Simulation summary

CaZn2Al (Cmcm)
functional: DFT-r2SCAN
elastic constant (C11): 119 GPa
elastic constant (C12): 30.9 GPa
elastic constant (C13): 46.4 GPa
elastic constant (C22): 113 GPa
elastic constant (C23): 30.2 GPa
elastic constant (C33): 98.4 GPa

Fr2MnI5 (I4mm)
functional: r2SCAN+U+rVV10
formation energy: -1.15 eV/atom

La8As4Se3 (C2/m)
functional: r2SCAN+rVV10
formation energy: -1.90 eV/atom

La2Pd4AuAl3 (P-4m2)
functional: DFT-r2SCAN
resistivity times mean free path along worst axis: 32.8 ×10⁻¹⁶ Ω m²

Tl2AgScCl6 (R-3)
functional: r2SCAN+rVV10
volume: 26.1 Å³/atom

rubidium vanadyl phosphate (P212121)
functional: r2SCAN+U
hole mass (along b): 22 m_e

Na2AuSn3 (P63/mmc)
functional: DFT-r2SCAN
computed band gap with spin-orbit coupling: 0.00 eV

V3OF11 (P1)
functional: r2SCAN+U+rVV10
volume: 12.2 Å³/atom

LaPt2Ga5 (Immm)
functional: DFT-r2SCAN
formation energy: -0.77 eV/atom

YCoGa (P-62m)
functional: DFT-r2SCAN
nearest neighbours (Co–Ga): 2.53 Å
nearest neighbours (Y–Co): 2.83 Å

Ce3AgGeS7 (P63)
functional: DFT-r2SCAN
mean Bader basin volume (Ag): 17.7 Å³
mean Bader basin volume (Ce): 20.1 Å³
mean Bader basin volume (Ge): 12.0 Å³
mean Bader basin volume (S): 26.2 Å³

Zr2Se (P63/mmc)
functional: DFT-r2SCAN
states at the Fermi level: 0.47 per eV per atom

C5H5Br5 (P21/c)
functional: r2SCAN+rVV10 shifted to the HSE06 gap
refractive index at 589 nm (along b): 1.82
refractive index at 589 nm (at 36° from c): 1.83
refractive index at 589 nm (at 47° from a): 1.91

Rb4CuF7 (C2/m)
functional: DFT-r2SCAN
electron mass (along b): 1.1 m_e

FrAsSe3 (P21)
functional: r2SCAN+rVV10
electron density of states mass: 1.3 m_e
effective density of conduction states at 300 K: 3.6e+19 per cm³
distance to the next conduction band: 0.30 eV
hole mass: 2.5 m_e
hole density of states mass: 3.6 m_e
effective density of valence states at 300 K: 1.7e+20 per cm³

YScZn (P63/mmc)
functional: DFT-r2SCAN
wavelength (dip in reflectance): 570 nm
reflectance (dip in reflectance): 35 %

Mg2AgZn16 (R3m)
functional: DFT-r2SCAN
interband ε2 (0.5 eV): 186
interband ε2 (0.75 eV): 86
interband ε2 (1 eV): 56
interband ε2 (1.25 eV): 43
interband ε2 (1.5 eV): 39
interband ε2 (2 eV): 33

MgIr3Al2 (Cmmm)
functional: DFT-r2SCAN
unscreened plasma energy of free electrons: 6.32 eV
least unscreened plasma energy over polarisations: 6.10 eV
lowest plasmon: 20.03 eV
sunlight absorbed by an opaque piece: 42 %
daylight through a 10 nm film: 32 %
width of hyperbolic range: 0.00 eV

Hf6BBi2 (P-62m)
functional: DFT-r2SCAN
states at the Fermi level: 0.29 per eV per atom

C10H14N4O2 (Cc)
functional: r2SCAN+rVV10
electrons per atom (filled shells, C 2p): 2.7
band centre from the valence band top (filled shells, C 2p): -5.22 eV
electrons per atom (filled shells, H 1s): 0.6
band centre from the valence band top (filled shells, H 1s): -5.89 eV
electrons per atom (filled shells, O 2p): 4.7
band centre from the valence band top (filled shells, O 2p): -3.98 eV

Ag3GeBr2F6 (C2/m)
functional: DFT-r2SCAN
mean Bader charge (Ag): 0.77 e
mean Bader charge (Ge): 2.79 e
mean Bader charge (Br): -0.30 e
mean Bader charge (F): -0.75 e

Ra2ZnMoO6 (Fm-3m)
functional: DFT-r2SCAN
bulk modulus: 133 GPa

Fr2PoBr2Cl4 (I4/mmm)
functional: DFT-HSE06
computed band gap: 3.54 eV

Sc11Ru4 (Fm-3m)
functional: DFT-r2SCAN
nearest neighbours (Sc–Ru): 2.63 Å

BaMgAlGe2 (I-4m2)
functional: DFT-r2SCAN
field gradient Vzz (Ba): 4.73 ×10²¹ V/m²
field gradient's asymmetry (Ba): 0.00
quadrupole coupling size (Ba): 27.0 MHz
highest NQR line (Ba): 13.5 MHz
field gradient Vzz (Mg): -0.07 ×10²¹ V/m²
field gradient's asymmetry (Mg): 0.00

SrGeF (R-3m)
functional: DFT-r2SCAN
bulk over shear modulus: 1.57
longitudinal sound speed: 4.83 km/s
transverse sound speed: 2.83 km/s
mean sound speed: 3.14 km/s
Debye temperature: 340 K
minimum lattice thermal conductivity: 0.77 W/(m K)

La4Ni3Ag (Pmm2)
functional: DFT-r2SCAN
reflectance (450 nm): 52 %
reflectance (550 nm): 54 %
reflectance (633 nm): 55 %
reflectance (650 nm): 55 %

Sr2Pd4Zn3Ge (P-4m2)
functional: DFT-r2SCAN
unscreened plasma energy of free electrons: 4.17 eV
least unscreened plasma energy over polarisations: 2.72 eV
lowest plasmon: 11.14 eV
plasmonic quality −ε1/ε2 at 633 nm: 0.82
sunlight absorbed by an opaque piece: 33 %
daylight through a 10 nm film: 35 %

La2CuAl2 (C2/m)
functional: DFT-r2SCAN
formation energy: -0.37 eV/atom

Cr4RhPd (F-43m)
functional: DFT-r2SCAN
reflectance (450 nm): 57 %
reflectance (550 nm): 59 %
reflectance (633 nm): 59 %
reflectance (650 nm): 59 %

BaPdAl2 (Cmcm)
functional: DFT-r2SCAN
width of hyperbolic range: 0.00 eV
mean interband ε2 from 800 to 2500 nm: 30

K3TmSi2O7 (P63/mcm)
functional: DFT-r2SCAN
remark: 4f levels left out
energy above hull: 0.0 meV/atom
density: 3.84 g/cm³